Computed values

Formula  System  Theory  Remark  Result
product complex for the gas-phase ligand-exchange reaction WH₃Cl₃ + SiH₄ → WH₄Cl₂ + SiH₃Cl  spin multiplicity 1  ωB97X-D3(BJ)  -  entropy at 298 K and 1 bar relative to the separated reactants -128.4 J/(mol K); total Hirshfeld charge on the first reactant's atoms -0.12 e
product complex for the gas-phase protonolysis reaction HfF₄ + HBr → HfBrF₃ + HF  spin multiplicity 1  ωB97X-D3(BJ)  -  entropy at 298 K and 1 bar relative to the separated reactants -114.5 J/(mol K); total Hirshfeld charge on the first reactant's atoms -0.03 e
intermediate in the gas-phase ligand-exchange reaction IrCl₃ + SiH₂Cl₂ → IrHCl₂ + SiHCl₃  triplet, whose only reacting bonds are the old Ir-Cl and the new Ir-H  ωB97X-D3(BJ)  -  entropy at 298 K and 1 bar relative to the separated reactants -167.3 J/(mol K); Ir-Si distance (additional bond between the two reactants) 2.40 Å; Ir-Si Mayer bond order (additional bond between the two reactants) 0.72; total Hirshfeld charge on the first reactant's atoms -0.06 e; net spin population on the first reactant's atoms 2.02
pre-reaction adduct of Zr(N(CH₃)₂)4 and N₂H₄ on the gas-phase protolysis path yielding Zr(N(CH₃)₂)3(NH₂NH) + HN(CH₃)₂  spin multiplicity 1  ωB97X-D3(BJ)  -  entropy at 298 K and 1 bar relative to the separated reactants -170.1 J/(mol K); total Hirshfeld charge on the first reactant's atoms -0.17 e
reactant complex of the gas-phase protolysis Ir(cod)Cp + HCl → Ir(cod)Cl + CpH  singlet; cod: 1,5-cyclooctadiene  ωB97X-D3(BJ)  -  entropy at 298 K and 1 bar relative to the separated reactants -138.1 J/(mol K); total Hirshfeld charge on the first reactant's atoms 0.05 e
reactant complex of the gas-phase protolysis TaH3Cp2 + CH3C(O)OH → TaH2(CH3C(O)O)Cp2 + H2  spin multiplicity 1  ωB97X-D3(BJ)  -  entropy at 298 K and 1 bar relative to the separated reactants -158.3 J/(mol K); total Hirshfeld charge on the first reactant's atoms 0.05 e
product complex for the gas-phase ligand-exchange reaction Nb(CH₃)₃Cl₂ + Zn(C₂H₅)₂ → Nb(C₂H₅)(CH₃)₂Cl₂ + Zn(C₂H₅)(CH₃)  spin multiplicity 1  ωB97X-D3(BJ)  -  entropy at 298 K and 1 bar relative to the separated reactants -163.4 J/(mol K); total Hirshfeld charge on the first reactant's atoms -0.12 e
an intermediate of the gas-phase ligand exchange WOF4 + Ga(CH3)3 → WO(CH3)F3 + Ga(CH3)2F  singlet, with both the old and the new bonds, off the path  ωB97X-D3(BJ)  -  entropy at 298 K and 1 bar relative to the separated reactants -174.6 J/(mol K); total Hirshfeld charge on the first reactant's atoms -0.02 e
intermediate of the gas-phase oxidative addition Ru(acac)2(CO) + N2H4 → Ru(acac)2(NH2)2(CO)  singlet, with both the old and the new bonds; acac: acetylacetonate  ωB97X-D3(BJ)  -  entropy at 298 K and 1 bar relative to the separated reactants -164.6 J/(mol K); total Hirshfeld charge on the first reactant's atoms -0.37 e
the product complex of the gas-phase ligand exchange Co(Me-amd)2 + AlH3 → CoH(Me-amd) + AlH2(Me-amd)  quartet; Me-amd: N,N'-dimethylacetamidinate  ωB97X-D3(BJ)  -  entropy at 298 K and 1 bar relative to the separated reactants -189.2 J/(mol K); Co-Al distance (additional bond between the two reactants) 2.66 Å; Co-Al Mayer bond order (additional bond between the two reactants) 0.23; Co-H distance (additional bond between the two reactants) 1.75 Å; Co-H Mayer bond order (additional bond between the two reactants) 0.35; N-Al distance (additional bond between the two reactants) 1.89 Å
product complex of the gas-phase protolysis MnCp2 + PH3 → Mn(PH2)Cp + CpH  sextet  ωB97X-D3(BJ)  a ground state's spin is unsure  entropy at 298 K and 1 bar relative to the separated reactants -122.4 J/(mol K)
the reactant complex of the gas-phase abstraction Ir(Me-amd)(CO)2 + Cl → Ir(CH3NC(CH3)NCH2)(CO)2 + HCl  doublet; Me-amd: N,N'-dimethylacetamidinate  ωB97X-D3(BJ)  -  entropy at 298 K and 1 bar relative to the separated reactants -132.8 J/(mol K); Ir-Cl distance (additional bond between the two reactants) 2.45 Å; Ir-Cl Mayer bond order (additional bond between the two reactants) 0.72; total Hirshfeld charge on the first reactant's atoms 0.34 e; net spin population on the first reactant's atoms 0.78
post-reaction complex of the abstraction Al(C₂H₅)₃ + O → Al(CH₃CH)(C₂H₅)₂ + OH in the gas phase  triplet spin state  ωB97X-D3(BJ)  -  entropy at 298 K and 1 bar relative to the separated reactants -91.6 J/(mol K); Al-O distance (additional bond between the two reactants) 1.72 Å; Al-O Mayer bond order (additional bond between the two reactants) 1.16; total Hirshfeld charge on the first reactant's atoms 0.42 e; net spin population on the first reactant's atoms 1.97
product complex for the gas-phase ligand-exchange reaction NiCl₂ + In(CH₃)₃ → Ni(CH₃)Cl + In(CH₃)₂Cl  triplet spin state  ωB97X-D3(BJ)  -  entropy at 298 K and 1 bar relative to the separated reactants -157.0 J/(mol K); Cl-In distance (additional bond between the two reactants) 2.57 Å; Cl-In Mayer bond order (additional bond between the two reactants) 0.42; total Hirshfeld charge on the first reactant's atoms -0.10 e; net spin population on the first reactant's atoms 1.78
product complex for the gas-phase ligand-exchange reaction WH₃(O)F + SiH₄ → WH₄(O) + SiH₃F  spin multiplicity 1  ωB97X-D3(BJ) (ωB97X-V for some structures)  -  entropy at 298 K and 1 bar relative to the separated reactants -139.4 J/(mol K)
product complex for the gas-phase ligand-exchange reaction PtH₂F₄ + BH₃ → PtH₃F₃ + BH₂F  spin multiplicity 1  ωB97X-D3(BJ)  -  entropy at 298 K and 1 bar relative to the separated reactants -141.4 J/(mol K); Pt-B distance (additional bond between the two reactants) 2.49 Å; Pt-B Mayer bond order (additional bond between the two reactants) 0.27; total Hirshfeld charge on the first reactant's atoms -0.11 e
reactant complex of the gas-phase ligand exchange Ir(Me-amd)(CO)2 + Zn(C2H5)2 → Ir(C2H5)(CO)2 + Zn(Me-amd)(C2H5)  singlet; Me-amd: N,N'-dimethylacetamidinate  ωB97X-D3(BJ)  -  entropy at 298 K and 1 bar relative to the separated reactants -196.5 J/(mol K); Ir-Zn distance (additional bond between the two reactants) 2.84 Å; Ir-Zn Mayer bond order (additional bond between the two reactants) 0.15; total Hirshfeld charge on the first reactant's atoms 0.18 e
reactant complex of the gas-phase abstraction Pt(MeCp)(CH3)3 + F → Pt(cyclo[C(CH2)CHCHCHCH])(CH3)3 + HF  spin-1/2 state  ωB97X-D3(BJ)  -  entropy at 298 K and 1 bar relative to the separated reactants -112.8 J/(mol K); Pt-F distance (additional bond between the two reactants) 2.04 Å; Pt-F Mayer bond order (additional bond between the two reactants) 0.50; total Hirshfeld charge on the first reactant's atoms 0.40 e; net spin population on the first reactant's atoms 0.98
product complex of the gas-phase ligand exchange Mo(CH2CHCH2)Cp(CO)2 + SiH2I2 → MoCpI(CO)2 + SiH2ICH2CHCH2  spin multiplicity 1  ωB97X-D3(BJ)  -  entropy at 298 K and 1 bar relative to the separated reactants -177.6 J/(mol K); total Hirshfeld charge on the first reactant's atoms 0.21 e
the reactant complex of the gas-phase oxidative addition MoCl4 + Cl2 → MoCl6  triplet  ωB97X-D3(BJ)  -  entropy at 298 K and 1 bar relative to the separated reactants -127.4 J/(mol K); total Hirshfeld charge on the first reactant's atoms -0.17 e; net spin population on the first reactant's atoms 1.99
an intermediate of the gas-phase ligand exchange W(CH3)6 + Zn(C2H5)2 → W(C2H5)(CH3)5 + Zn(C2H5)(CH3)  singlet, with both the old and the new bonds  ωB97X-D3(BJ)  -  entropy at 298 K and 1 bar relative to the separated reactants -228.0 J/(mol K); W-Zn distance (additional bond between the two reactants) 2.68 Å; W-Zn Mayer bond order (additional bond between the two reactants) 0.25; C-Zn distance (additional bond between the two reactants) 2.22 Å; C-Zn Mayer bond order (additional bond between the two reactants) 0.33; total Hirshfeld charge on the first reactant's atoms -0.09 e
intermediate in the insertion channel leading to Al(SiHClF)F₂ in the gas-phase AlF₃ + SiHCl reaction  singlet state, off-pathway, with both old and new bonds present  ωB97X-D3(BJ)  -  entropy at 298 K and 1 bar relative to the separated reactants -152.6 J/(mol K); Al-H distance (additional bond between the two reactants) 1.70 Å; Al-H Mayer bond order (additional bond between the two reactants) 0.48; total Hirshfeld charge on the first reactant's atoms -0.09 e
intermediate in the gas-phase ligand-exchange reaction B(CH₂CH₃)(CH₃)₂ + Zn(C₂H₅)₂ → B(CH₂CH₃)₂(CH₃) + Zn(C₂H₅)(CH₃)  2S+1 = 1, both reactant-side and product-side bonds present  ωB97X-D3(BJ)  -  entropy at 298 K and 1 bar relative to the separated reactants -208.5 J/(mol K); B-Zn distance (additional bond between the two reactants) 2.12 Å; B-Zn Mayer bond order (additional bond between the two reactants) 0.17; H-Zn distance (additional bond between the two reactants) 2.08 Å; H-Zn Mayer bond order (additional bond between the two reactants) 0.12; C-Zn distance (additional bond between the two reactants) 2.32 Å
pre-reaction complex of the gas-phase protonolysis MoO₂Br₂ + CH₃C(O)OH → MoO₂(CH₃C(O)O)Br + HBr  spin multiplicity 1  ωB97X-D3(BJ)  -  entropy at 298 K and 1 bar relative to the separated reactants -158.0 J/(mol K); total Hirshfeld charge on the first reactant's atoms -0.13 e
gas-phase complex formed between AlH(CH₃)₂ and (CH₃)₃CNH₂ before protolysis releases H₂ and leaves Al((CH₃)₃CNH)(CH₃)₂  spin multiplicity 1  ωB97X-D3(BJ)  -  entropy at 298 K and 1 bar relative to the separated reactants -176.8 J/(mol K); total Hirshfeld charge on the first reactant's atoms -0.33 e
intermediate of the gas-phase ligand exchange MoH2(EtCp)2 + AlH3 → MoH3(EtCp) + AlH2(EtCp)  2S+1 = 1, both reactant-side and product-side bonds present  ωB97X-D3(BJ)  -  entropy at 298 K and 1 bar relative to the separated reactants -167.5 J/(mol K); Mo-Al distance (additional bond between the two reactants) 3.05 Å; Mo-Al Mayer bond order (additional bond between the two reactants) 0.27; total Hirshfeld charge on the first reactant's atoms 0.20 e
Ru(CO)₄···H₂S precursor complex on the gas-phase oxidative-addition pathway to RuH(SH)(CO)₄  spin multiplicity 1  ωB97X-D3(BJ)  -  entropy at 298 K and 1 bar relative to the separated reactants -148.0 J/(mol K); total Hirshfeld charge on the first reactant's atoms -0.16 e
the reactant complex of the gas-phase abstraction CoH(PF3)4 + CH3 → Co(PF3)4 + CH4  doublet  ωB97X-D3(BJ)  -  entropy at 298 K and 1 bar relative to the separated reactants -104.1 J/(mol K); total Hirshfeld charge on the first reactant's atoms 0.00 e; net spin population on the first reactant's atoms 0.05
the reactant complex of the gas-phase protolysis SiH2FN(CH3)2 + HF → SiHF2N(CH3)2 + H2  singlet  ωB97X-D3(BJ)  -  entropy at 298 K and 1 bar relative to the separated reactants -126.7 J/(mol K); total Hirshfeld charge on the first reactant's atoms 0.15 e
the reactant complex of the gas-phase ligand exchange SnH(CH3)3 + AlH3 → SnH2(CH3)2 + AlH2(CH3)  singlet  ωB97X-D3(BJ)  -  entropy at 298 K and 1 bar relative to the separated reactants -116.4 J/(mol K); Sn-Al distance (additional bond between the two reactants) 3.09 Å; Sn-Al Mayer bond order (additional bond between the two reactants) 0.21; H-Al distance (additional bond between the two reactants) 1.83 Å; H-Al Mayer bond order (additional bond between the two reactants) 0.32; total Hirshfeld charge on the first reactant's atoms 0.22 e